Formula	Functional	E − E(P21/c) [meV per atom]
tetragonal HfO2	PBE	51.89